Simulation summary

crystal & symmetry & functional & result \\
\hline
Sr2Zn5Sn & Cmcm, No. 63 & DFT (r2SCAN) & wavelength of the reflectance dip 450 nm; reflectivity at the dip 51 % \\
RbTaTeO6 & Imma, No. 74 & DFT (r2SCAN) & distance between the nearest tellurium and oxygen atoms 1.90 Å; distance between the nearest tantalum and oxygen atoms 1.95 Å; distance between the nearest rubidium and oxygen atoms 3.16 Å \\
CaLa2O2 & I4/mmm, No. 139 & r2SCAN+rVV10 & 11 component of the elastic stiffness tensor in Voigt notation 85.6 GPa; 12 component of the elastic stiffness tensor in Voigt notation 14.9 GPa; 13 component of the elastic stiffness tensor in Voigt notation 18.2 GPa; 33 component of the elastic stiffness tensor in Voigt notation 30.6 GPa; 44 component of the elastic stiffness tensor in Voigt notation 14.8 GPa; 66 component of the elastic stiffness tensor in Voigt notation 34.3 GPa \\
Eu3ReO6(BO3) & P63, No. 173 & DFT (r2SCAN) & Eu atomic magnetic moment μ(Eu) 6.19 μB; Re atomic magnetic moment μ(Re) 0.04 μB \\
MgNi4Si6 & I-42m & DFT (r2SCAN) & absolute value of eQV_zz/h at the nickel nucleus 8.32 MHz; highest nuclear quadrupole resonance frequency of nickel 4.38 MHz \\
ZrZnAl & P-6m2, No. 187 & DFT (r2SCAN) & Zr 4d orbital occupancy per atom 3.4; Zr 4d-band center vs. E_F (occupied states) -1.93 eV; Zn 3d orbital occupancy per atom 9.9; Zn 3d-band center vs. E_F (occupied states) -7.54 eV; Al 3p orbital occupancy per atom 2.7; Al 3p-band center vs. E_F (occupied states) -2.87 eV \\
SrSc4Zn5 & P4/mmm, No. 123 & DFT (r2SCAN) & optical absorption per unit volume of a small spherical particle in water between 400 and 700 nm 19 μm²/μm³; optical absorption per unit volume of a small spherical particle in water between 700 and 1350 nm 7.7 μm²/μm³ \\
LiBaBO3 & P21/c, No. 14 & DFT (r2SCAN) & density of states effective mass for electrons 0.92 m₀; 300 K effective density of conduction-band states N_C 2.2e+19 cm^-3; energy separation between the two lowest conduction bands 0.55 eV; hole effective mass 3.2 m₀; valence-band density-of-states effective mass 5.4 m₀; valence-band effective DOS at room temperature 3.1e+20 cm^-3 \\
FePaGe2O8 & I-4m2, No. 119 & r2SCAN+U & Ge 4s orbital occupancy per atom 0.6; VBM-referenced center of mass of the occupied Ge 4s partial DOS -6.89 eV; Ge 4p orbital occupancy per atom 0.9; VBM-referenced center of mass of the occupied Ge 4p partial DOS -3.78 eV; O 2p orbital occupancy per atom 4.9; VBM-referenced center of mass of the occupied O 2p partial DOS -2.15 eV \\
Zr2Pd2Zn & P4/mbm, No. 127 & DFT (r2SCAN) & V/N 18.4 Å³ per atom \\
BaPdIn2Sn & I4mm, No. 107 & DFT (r2SCAN) & total DOS at the Fermi energy calculated with SOC 0.41 per eV per atom \\
Tl2HgNpCl6 & R3 & r2SCAN+rVV10 & distance between the nearest neptunium and chlorine atoms 2.61 Å; distance between the nearest thallium and chlorine atoms 3.11 Å; distance between the nearest thallium and mercury atoms 3.43 Å \\
Sm(OH)2Cl & Pnma, No. 62 & DFT (r2SCAN) & splitting of the top two valence bands 0.00 eV \\
CaEu2V2O8 & R-3m, No. 166 & hybrid DFT (HSE06) & computed smallest direct gap 1.66 eV \\
Rb6AsP & P-6m2, No. 187 & r2SCAN+rVV10 shifted to the HSE06 gap & computed E_onset − E_g 0.23 eV; threshold energy for direct absorption of 10 per micrometer 1.72 eV; direct optical absorption coefficient α at λ = 589 nm 19 per μm; ideal solar cell efficiency η (thickness L = 0.5 μm, direct absorption) 10.2 % \\
Nd3Cu4Sn4 & Immm, No. 71 & DFT (r2SCAN) & optical absorption per unit volume of a small spherical particle in water between 400 and 700 nm 12 μm²/μm³; optical absorption per unit volume of a small spherical particle in water between 700 and 1350 nm 5.0 μm²/μm³ \\
K3Na3HgF8 & R-3m & hybrid DFT (HSE06) & computed bandgap energy 5.13 eV \\
Y2Fe2Si2B & C2/m, No. 12 & DFT (r2SCAN) & V/N 16.0 Å³ per atom \\
TaFeIr2 & P4/mmm, No. 123 & DFT (r2SCAN) & magnitude of the spin contribution to the iron magnetic moment in the presence of SOC 2.70 μB \\
La3HfN4 & Pmn21, No. 31 & DFT (r2SCAN) & total DOS at the Fermi energy calculated with SOC 0.20 per eV per atom; E_coh (SOC) 6.17 eV atom⁻¹ \\
Sr2MgZn & P4/mmm, No. 123 & DFT (r2SCAN) & distance between the nearest strontium and magnesium atoms 3.50 Å; distance between the nearest strontium and zinc atoms 3.50 Å \\
Ca2TeS & P63/mmc, No. 194 & r2SCAN+rVV10 & computed direct band gap with SOC 2.52 eV \\
Y2Cu2GeSi & P-6m2, No. 187 & DFT (r2SCAN) & optical absorption per unit volume of a small spherical particle in water between 400 and 700 nm 22 μm²/μm³; optical absorption per unit volume of a small spherical particle in water between 700 and 1350 nm 4.1 μm²/μm³ \\
GaPO3Se & P1, No. 1 & DFT (r2SCAN) & computed bandgap energy 3.50 eV \\